Task: estimate the r²SCAN+D4 result for the (010) face of Hg5Se3Te2 (Imm2, no. 44) (film thickness 11.1 Å).
Answer: calculated smallest valence-to-conduction band gap at the same k-point 0.467 eV